DFT results

| Formula | Symmetry | Method | Average volume per atom [Å³/atom] |
|---|---|---|---|
| Cu8P | I4/mmm | PBEsol | 11 |
| CsRh₂As₂ | I4/mmm | SevenNet-l3i5 (machine-learned potential) | 25 |